Computed values

amorphous SiO2 with 4.1 OH groups/nm², surface O atom (bonded to Si, and to Sn of the adsorbate; 0.2 Å below the adsorbate-free surface's top heavy atom; one of 2 alike) beside the adsorbed product of the step O-H* + O-Sn(NMe2)3* → (O)2Sn(NMe2)2* + HNMe2 (earlier: Sn(NMe2)4 binds at O-H and loses NMe2 as HNMe2), adsorbed at an areal density of 0.69/nm² by HSE06 ΔSCF on r2SCAN+rVV10 geometries (remark: its lab check passed, but had no case like this; one small patch, and a learned potential made the glass; the surface is metastable, as it has a lower form; the product may have lower forms) => O 1s core ionization energy (relative to the vacuum level of the surface with no adsorbate, calibrated using one experimental peak) 537.44 eV, oxygen 1s core-electron binding energy shift (ΔCEBE) from the same level in the substrate -0.73 eV
hydroxylated monoclinic HfO2(-111), with 2.3 terminal OH and 2.3 bridging OH per nm², surface O atom (bonded to Hf, and to Hf of the adsorbate; level with the adsorbate-free surface's top heavy atom) beside the adsorbed product of the step O-H* + O-HfBr3* → (O)2HfBr2* + HBr (earlier: HfBr4 binds at O-H and loses Br as HBr), coverage 0.76 per nm² by HSE06 ΔSCF on r2SCAN+rVV10 geometries (remark: its lab check passed, but had no case like this; the product may have lower forms) => O 1s core ionization energy (relative to the vacuum level of the surface with no adsorbate, calibrated using one experimental peak) 534.59 eV, oxygen 1s core-electron binding energy shift (ΔCEBE) from the same level in the substrate -0.60 eV
clean (1-102) face of Al2O3 in the alpha phase, surface O atom (bonded to 4 Al; 2.1 Å below the surface's top heavy atom; one of 10 alike) by HSE06 ΔSCF on r2SCAN+rVV10 geometries => O 1s CEBE (vs. vacuum, calibrated to one measured line) 536.04 eV, oxygen 1s core-electron binding energy shift (ΔCEBE) from the same level in the substrate 0.13 eV
amorphous InGaZnO4 with 6.9 OH groups/nm², O atom (bonded to O, and to O of the surface) of intact adsorbed O3, adsorbed at an areal density of 0.86/nm² by PBEsol ΔSCF on r2SCAN+rVV10 geometries (remark: its lab check passed, but had no case like this; one small patch, and a learned potential made the glass; the surface is metastable, as it has a lower form; a bond of the surface opens; less sure, as electrons probably drifted into a level that the hole pulls down) => O 1s core ionization energy (relative to the vacuum level of the surface with no adsorbate, calibrated using one experimental peak) 539.11 eV, oxygen 1s core-electron binding energy shift (ΔCEBE) from the same level in the substrate 4.47 eV
Mo(110)/m-HfO2(010)/Mo(110) stack with 5.6 extra O atoms per nm², O atom (bonded to 4 Hf at 2.12 to 2.24 Å; 4.3 Å into the monoclinic HfO2(010) from the electrode's outer plane) in a stack by PBEsol ΔSCF on r2SCAN geometries (remark: atoms' shifts narrowly missed their lab check; one small model of the interface; the oxide's binding energies are probably too high) => O 1s BE (vs. E_F, calibrated to one measured line) 531.25 eV
H/Ru(0001) (1 ML, fcc hollow), O atom (in HO4Ru; bonded to H and Ru) of reacted RuO4 (turned into HO4Ru (with H from the slab, on Ru)), adsorbed at an areal density of 0.99/nm² by PBEsol ΔSCF on r2SCAN+rVV10 geometries (remark: its lab check passed, but had no case like this; other products may be lower) => O 1s BE (vs. E_F, one-point calibration to experiment) 530.71 eV
Mo(110)-(2×1)-O (θ = 1/2, 3-fold hollow sites), O atom (in CHO2; bonded to C, and to 2 Mo of the surface) of reacted HCOOH (split into CHO2 (on Mo) and H (on O)), adsorbed at an areal density of 0.89/nm² by PBEsol ΔSCF on r2SCAN+rVV10 geometries (remark: other products may be lower) => O 1s BE (vs. E_F, one-point calibration to experiment) 532.19 eV
bare (110) face of RuAl, O atom (bonded to C, and to Ru of the surface; O-C 1.18 Å, O-surface Ru 2.39 Å) of intact adsorbed W(CO)6, adsorbed at an areal density of 1.00/nm² by r2SCAN ΔSCF on r2SCAN+rVV10 geometries (remark: its lab check passed, but had no case like this; at best metastable, as a reacted form is lower) => O 1s BE (vs. E_F, one-point calibration to experiment) 532.13 eV
bare (-111) surface of monoclinic ZrO2, surface O atom (bonded to 3 Zr, and to Mo of the adsorbate; 1.2 Å below the adsorbate-free surface's top heavy atom) beside the adsorbed product of the step MoO2Cl2 → MoO2Cl* + Cl*, adsorbed at an areal density of 0.75/nm² by r2SCAN ΔSCF on r2SCAN+rVV10 geometries (remark: its lab check passed, but had no case like this; the product may have lower forms) => O 1s core ionization energy (relative to the vacuum level of the surface with no adsorbate, calibrated using one experimental peak) 535.27 eV, oxygen 1s core-electron binding energy shift (ΔCEBE) from the same level in the substrate 0.12 eV, initial-state component of the O 1s binding energy shift with respect to the substrate line 0.08 eV, relaxation contribution to the O 1s chemical shift with respect to the substrate peak 0.04 eV
adsorbate-free W (110) facet, O atom (bonded to 3 W of the surface) of reacted N2O (split into N2 (on W) and O (on W)), adsorbed at an areal density of 0.88/nm² by r2SCAN ΔSCF on r2SCAN+rVV10 geometries (remark: its lab check passed, but had no case like this; other products may be lower) => O 1s BE (vs. E_F, one-point calibration to experiment) 530.53 eV